hydroxylated α-Al2O3(0001), with 15.3 bridging OH per nm², C atom (in C10H14IrO4; bonded to O and 2 C; C-O 1.25 Å, C-C 1.42 to 1.52 Å; one of 2 alike) of the adsorbed product of the step O-H* + Ir(acac)3 → O-Ir(acac)2* + Hacac, coverage 0.73 per nm² by PBEsol ΔSCF on r²SCAN+rVV10 geometries (remark: its lab check passed, but had no case like this; the product may have lower forms) => C 1s binding energy (referenced to the vacuum level of the adsorbate-free surface, calibrated to one measured line) 290.06 eV
bare Mo(110) slab, C atom (bonded to 2 H and O, and to 2 Mo of the surface) of intact adsorbed HCHO, coverage = 0.89/nm2 by RPBE ΔSCF on r²SCAN+rVV10 geometries => C 1s binding energy (referenced to the Fermi level, calibrated to one measured line) 285.28 eV
hydroxylated monoclinic HfO2(-111), with 2.3 terminal OH and 2.3 bridging OH per nm², C atom (in C5H5Co; bonded to H, 2 C and Co; one of 5 alike) of the adsorbed product of the step O-H* + CoCp2 → O-Co(C5H5)* + CpH, coverage 0.76 per nm² by HSE06 ΔSCF on r²SCAN+rVV10 geometries (remark: its lab check passed, but had no case like this; the product may have lower forms; less sure, as electrons probably drifted into a level that the hole pulls down; functionals disagree widely) => C 1s binding energy (referenced to the vacuum level of the adsorbate-free surface, calibrated to one measured line) 289.37 eV
hydroxylated anatase TiO$_2$(001) surface (4.7 terminal OH/nm²), C atom (bonded to 3 H and C) of intact adsorbed BuPO3H2, coverage = 0.78/nm2 by PBEsol ΔSCF on r²SCAN+rVV10 geometries (remark: its lab check passed, but had no case like this; the real surface's full reconstruction is left out) => C 1s binding energy (referenced to the vacuum level of the adsorbate-free surface, calibrated to one measured line) 290.25 eV
bare W(110) slab, C atom (in C5H7CuO2; bonded to H and 2 C, and to 2 W of the surface) of the adsorbed product of the step Cu(acac)2 → Cu(acac)* + acac*, coverage = 0.88/nm2 by PBEsol ΔSCF on r²SCAN+rVV10 geometries (remark: its lab check passed, but had no case like this; the product may have lower forms) => C 1s binding energy (referenced to the Fermi level, calibrated to one measured line) 284.58 eV
α-cristobalite SiO$_2$(101) surface with 4.9 single silanol groups per nm², C atom (in C2H5Cl3W; bonded to 2 H, C and W) of the adsorbed product of the step O-WCl4* + BEt3 → O-WEtCl3* + BEt2Cl (earlier: WCl5 binds at O-H and loses Cl as HCl), coverage = 0.61/nm2 by r²SCAN ΔSCF on r²SCAN+rVV10 geometries (remark: its lab check passed, but had no case like this; the product may have lower forms) => C 1s binding energy (referenced to the vacuum level of the adsorbate-free surface, calibrated to one measured line) 289.80 eV